DFT results

rev-vdW-DF2//r2SCAN+rVV10 gives the etch step (*O)3Si(OH) + H2O(g) → (*O)2Si(OH)2 + *OH (H2O breaking the Si-O back bond, with a neighbouring group of the surface as the proton's relay) on SiO$_{2}$ (amorphous, free surface OH: 1.4 nm⁻²) (at the Si that starts bonded to O at 1.62, O at 1.64, O at 1.64 and O at 1.66 Å, whose 1.64 Å bond breaks, 1.45 nm² cell) (remark: r2SCAN+rVV10 missed its lab check on barriers; a higher saddle may lie on the way; one patch of a glass that a learned potential made; one site of one small amorphous model; other bonds change too; the barrier may be largely the molecule's release from another site; the surface is metastable, as it has a lower form) an intrinsic activation barrier (referenced to the adsorbed reactants) of 2.09 eV, a relative TS energy (separated reactants = 0) of 1.12 eV and a reverse barrier of 1.92 eV.